{"formula": "Zr₃Co₂Pd₂In₂Sb(001) surface", "sg": "I4̄m2", "xc": "r²SCAN+rVV10", "specific surface energy [J m-2]": 1.65}
{"formula": "PdTi₂O₆ (palladium titanium oxide)", "sg": "Cmmm", "case": "(010) face", "xc": "DFT-r2SCAN", "specific surface energy [J m-2]": 0.89}
{"formula": "BiNbReO₆ (bismuth niobium rhenium oxide)", "sg": "P2₁", "case": "(001) face", "xc": "DFT-r2SCAN", "specific surface energy [J m-2]": 0.86}
{"formula": "Al₃VO₇ (aluminum vanadium oxide)", "sg": "R3m", "case": "(101̄1) face", "xc": "DFT-r2SCAN", "remark": "may be polar", "specific surface energy [J m-2]": 1.50}